Computed values

Cu<sub>2</sub>InAlO<sub>4</sub>(11-20) surface (space group P-3m1), 7.7 Å slab; DFT-LDA (remark: doubtful: it includes the strain energy of another functional's geometry); γ<sub>surf</sub> 1.02 J/m^2
nickel monoboride, (001) thin film, ~9 Å thick; revPBE; E<sub>vac</sub> − E<sub>F</sub> 5.09 eV
W3Mo (space group Cmmm), (010) surface, 8.9 Å film; EAM (force field); γ<sub>surf</sub> 2.47 J/m^2
Hf<sub>2</sub>TiS<sub>6</sub> (space group C2/m), ultrathin sheet, 1 layer thick; rSCAN; m<sub>h</sub>* (harmonic average over directions) 0.236 m_e
Ca<sub>2</sub>ZnN<sub>2</sub> (space group I4/mmm); r2SCAN meta-GGA; orientationally averaged electronic relative permittivity ε<sub>r</sub>,∞ 5.734; zero-frequency electronic refractive index (directional average) 2.395
Si<sub>2</sub>GeN<sub>4</sub> (space group P2<sub>1</sub>/m), S<sub>N</sub> (site 4 of 4), sublattice concentration 1/16; r2SCAN meta-GGA (remark: doubtful: it includes the strain energy of another functional's geometry); ΔE<sub>sub</sub> 3.48 eV
SiGeC2 (space group P-4m2), As substituting for C (next to 4 Si), 1 in 16; r2SCAN meta-GGA; ΔE<sub>sub</sub> 3.50 eV
In<sub>2</sub>PAs(110) surface (space group I-42d), 4.3 Å slab; DFT (PBE); ionisation energy 5.25 eV
LiGaSSe (space group Pmn21); BLYP; m<sub>h</sub>* (harmonic average over directions) 0.834 m_e
wurtzite indium monophosphide(11-20) surface (space group P6<sub>3</sub>mc), 4.2 Å slab; DFT (PBE); ionisation energy 5.59 eV; vs experiment: InP (F-43m): ionisation energy = 5.75 eV
RuNiSi<sub>2</sub>(100) surface (space group P2<sub>1</sub>), 4.6 Å slab; DFT (PBEsol); E<sub>vac</sub> − E<sub>F</sub> 4.56 eV
SrCaPBr(110) surface (space group P4/mmm), 6.1 Å slab; r2SCAN meta-GGA; electron affinity (EA) 2.35 eV
cadmium dichloride(001) surface (space group Pnnm), 7.8 Å slab; rSCAN; electron affinity (EA) 4.70 eV
IrCu<sub>5</sub> (space group C2/m); r2SCAN meta-GGA; enthalpy of formation 0.05 eV atom⁻¹
Ag (space group Fm-3m), (110) surface, 10.0 Å film; PET-OMat-S (machine-learned potential); γ<sub>surf</sub> 0.84 J/m^2; vs experiment: Ag (Fm-3m): mean surface energy = 1.14 J/m² (crystal-vapor)
TiTaAl<sub>4</sub> (space group Amm2); r2SCAN meta-GGA; density of states N(E) averaged over approximately E<sub>F</sub> ± 0.4 eV 0.402 states/eV per atom
ZrTi<sub>3</sub>GaAl<sub>3</sub> (space group Pm); DFT (PBE); average distance between Ti and its 12 nearest neighbours 2.867 Å; average distance between Zr and its 12 nearest neighbours 2.925 Å
GeSb2Se4 (space group R-3m), neutral Ge-on-Se antisite (next to 3 Ge and 3 Se), 28-atom cell; r2SCAN+rVV10; density of states N(E) averaged over approximately E<sub>F</sub> ± 0.4 eV 0.342 states/eV per atom
TaN, (10-10) film, about 8 Å thick, with Hf for the outermost Ta; HSE06 hybrid DFT (remark: doubtful: this k-mesh is coarse for a metal); E<sub>vac</sub> − E<sub>F</sub> 3.72 eV
TaMoS<sub>4</sub> (space group P-6m2), neutral Mo<sub>Ta</sub>, 24-atom cell, μ<sub>i</sub> = μ<sub>i</sub>(pure element); DFT-LDA (remark: doubtful: it includes the strain energy of another functional's geometry); E<sub>f</sub> 0.38 eV
Al<sub>8</sub>C<sub>3</sub>N<sub>4</sub> (space group R-3m), neutral Va<sub>N</sub> (site 2 of 2), 45-atom host supercell; DFT (PBEsol); average outward movement of the atoms coordinating the defect site 0.106 Å; largest host-atom relaxation distance 0.167 Å
WSSe (space group P-3m1), sheet, 1 layer; MACE-MPA-0+D3(BJ) (machine-learned potential); cleaving energy 0.54 J/m^2
HfWO<sub>5</sub> (space group Pmma), Ta<sub>W</sub>, sublattice concentration 1/4; PET-OMAD-S (machine-learned potential); ΔE<sub>sub</sub> -1.10 eV
TiVTe<sub>4</sub> (space group P2/m), ultrathin sheet, 2 monolayers; r2SCAN+D3(BJ) (remark: doubtful); cleaving energy 0.46 J/m^2